Calculated properties

AlZr2 (#194), on the lattice of Ti2Al
functional: DFT-LDA
electronic density of states near the Fermi level (within about 0.2 eV): 0.757 states/eV per atom

CuNi (#221)
functional: PBEsol+SOC
electronic density of states near the Fermi level (within about 0.2 eV): 1.553 states/eV per atom
maximum spin magnetic moment on a single atom: 0.203 μB
maximum magnitude of the site-projected orbital moment: 0.026 μB

TiNbMoAl (P4mm), +1.8% shear strain between [001] and [110]
functional: DFT-LDA
electronic density of states near the Fermi level (within about 0.2 eV): 0.468 states/eV per atom
⟨v_F⟩: 3.092 10⁵ m/s
E(ε) − E(0): 1.313 meV per atom
shear stress σ_s: 1.483 GPa

Ga2InN2As (#156), at 5 GPa
functional: vdW-DF-cx
electronic density of states near the Fermi level (within about 0.2 eV): 0.100 states/eV per atom

MoW2TaP4 (#25)
functional: rev-vdW-DF2
electronic density of states near the Fermi level (within about 0.2 eV): 0.449 states/eV per atom

PrIrPt (Imma)
functional: vdW-DF-cx+U+SOC
electronic density of states near the Fermi level (within about 0.2 eV): 0.617 states/eV per atom
maximum spin magnetic moment on a single atom: 1.904 μB
maximum magnitude of the site-projected orbital moment: 0.987 μB

Y3Ir2Pd (P4/mmm)
functional: r2SCAN meta-GGA
remark: doubtful
electronic density of states near the Fermi level (within about 0.2 eV): 0.458 states/eV per atom

Ni2Nd2GeSi (#187)
functional: r2SCAN+SOC
electronic density of states near the Fermi level (within about 0.2 eV): 0.932 states/eV per atom
maximum spin magnetic moment on a single atom: 2.773 μB
maximum magnitude of the site-projected orbital moment: 0.605 μB

AgPdMg2 (#225)
functional: WC
electronic density of states near the Fermi level (within about 0.2 eV): 0.330 states/eV per atom
⟨v_F⟩: 10.88 10⁵ m/s

3R-tantalum(IV) selenide (#160), +4.5% shear strain between [1-100] and [11-20]
functional: r2SCAN+D3(BJ)
electronic density of states near the Fermi level (within about 0.2 eV): 0.751 states/eV per atom
⟨v_F⟩: 2.769 10⁵ m/s
E(ε) − E(0): 8.205 meV per atom
shear stress σ_s: 2.604 GPa

SnGeTe (#129)
functional: DFT-LDA
electronic density of states near the Fermi level (within about 0.2 eV): 0.416 states/eV per atom

La4AsPBr4 (#12)
functional: r2SCAN+D3(BJ)
electronic density of states near the Fermi level (within about 0.2 eV): 0.341 states/eV per atom

CuNiIr (#107), at 10 GPa
functional: r2SCAN+SOC
electronic density of states near the Fermi level (within about 0.2 eV): 1.193 states/eV per atom
⟨v_F⟩: 2.660 10⁵ m/s

NiPd4 (#139)
functional: DFT (PBEsol)
electronic density of states near the Fermi level (within about 0.2 eV): 1.625 states/eV per atom
spin polarization ratio near the Fermi energy: -41.62 %
shear modulus (VRH average): 70.94 GPa
Hill-averaged Young's modulus: 190.8 GPa
elastic stiffness coefficient c11: 310.2 GPa
elastic stiffness coefficient c12: 127.5 GPa

ZnCaSr2 (#99)
functional: HSE06 hybrid DFT
electronic density of states near the Fermi level (within about 0.2 eV): 0.988 states/eV per atom
⟨v_F⟩: 2.700 10⁵ m/s

RhCo4 (#87), +1% biaxial strain in the (001) plane
functional: r2SCAN meta-GGA
electronic density of states near the Fermi level (within about 0.2 eV): 0.774 states/eV per atom
spin polarization ratio near the Fermi energy: -63.17 %
maximum spin magnetic moment on a single atom: 2.021 μB
E(ε) − E(0): 1.230 meV per atom

Hf2MnRu (Fm-3m), on the lattice of Ta2MnRu
functional: HSE12
electronic density of states near the Fermi level (within about 0.2 eV): 0.313 states/eV per atom
maximum spin magnetic moment on a single atom: 0.067 μB

Mn3Si (Fm-3m), -1.2% uniaxial strain along [001]
functional: HSE06 hybrid DFT
electronic density of states near the Fermi level (within about 0.2 eV): 0.300 states/eV per atom
spin polarization ratio near the Fermi energy: -100 %
maximum spin magnetic moment on a single atom: 1.318 μB
observed: unstrained Mn3Si (D0_3, Fm-3m): ordered moment = 0.19 μB (for Mn, 4.2 K, B/D sites)

delta′-niobium(III) nitride, +1.6% uniaxial strain along [0001]
functional: HSE06 hybrid DFT
electronic density of states near the Fermi level (within about 0.2 eV): 0.124 states/eV per atom
E(ε) − E(0): 5.193 meV per atom
tension-positive uniaxial stress: 10.16 GPa

Y4NS3 (#65)
functional: r2SCAN meta-GGA
electronic density of states near the Fermi level (within about 0.2 eV): 0.320 states/eV per atom

ZnPd2Ta (#123)
functional: HSE06 hybrid DFT
electronic density of states near the Fermi level (within about 0.2 eV): 0.381 states/eV per atom
shear modulus (VRH average): 75.78 GPa
Hill-averaged Young's modulus: 199.2 GPa
elastic stiffness coefficient c11: 305.4 GPa
elastic stiffness coefficient c12: 99.00 GPa
elastic stiffness coefficient c13: 143.3 GPa

Sn2Co2Si (#164)
functional: DFT (PBEsol)
electronic density of states near the Fermi level (within about 0.2 eV): 0.618 states/eV per atom
orientationally averaged unscreened plasma frequency: 4.981 eV
in-plane Drude plasma frequency: 5.396 eV
orientation-averaged ρλ product: 10.87 10⁻¹⁶ Ω m²
ρλ figure of merit for basal-plane transport: 9.697 10⁻¹⁶ Ω m²

ZnCuSr (#129)
functional: r2SCAN meta-GGA
electronic density of states near the Fermi level (within about 0.2 eV): 0.573 states/eV per atom
orientationally averaged unscreened plasma frequency: 4.646 eV
in-plane Drude plasma frequency: 5.330 eV
ħω_p,c: 2.820 eV
orientation-averaged ρλ product: 14.78 10⁻¹⁶ Ω m²
ρλ figure of merit for basal-plane transport: 11.53 10⁻¹⁶ Ω m²

InCu2PdCo (#156)
functional: mBEEF
remark: not the ground state
electronic density of states near the Fermi level (within about 0.2 eV): 0.473 states/eV per atom
spin polarization ratio near the Fermi energy: -24.60 %
maximum spin magnetic moment on a single atom: 1.933 μB